Calculated properties

Calculations on monoclinic ordered AlAs0.3P0.5Sb0.2 (space group #6) with AM05 (remark: doubtful: it includes the strain energy of another functional's geometry) yield an E_mix (ref. Al5As4Sb and Al5P4Sb, both R-3m) of 7.361 meV/atom.